First-principles data

Calculations on the reaction In-O + H2S → In-SH + H-O of one molecule with one In-O bond in amorphous phase of In2O3 (at one 2.36 Å bond picked for a low transition state, with the attacked In bonded to 6 O, and the leaving O to 4 In at angles of 93°, 93° and 134° to the bond, in the product) with r2SCAN+rVV10 (remark: a learned potential made the glass; other bonds change too; the molecule falls apart with no barrier) yield a net atomic charge on the attacked In (Bader) of 1.86 e, a Bader charge on the leaving O atom of -1.29 e, a Bader charge on the S atom of the molecule of -0.56 e and an atoms-in-molecules (AIM) net charge of the transferred hydrogen of 0.59 e. Calculations on the reaction In-O + H2S → In-SH + H-O of one molecule with one In-O bond in amorphous phase of InGaZnO4 (at the TS, representative 2.12 Å In–O bond, attacked In with 5 O neighbours, leaving O with 4 In neighbours at 90°, 99°, 117° to the bond) with r2SCAN+rVV10 (remark: a learned potential made the glass; other bonds change too; the attacked bond doesn't fully break) yield a net atomic charge on the attacked In (Bader) of 1.90 e, a Bader charge on the leaving O atom of -1.24 e, a Bader charge on the S atom of the molecule of -0.20 e and an atoms-in-molecules (AIM) net charge of the transferred hydrogen of 0.31 e.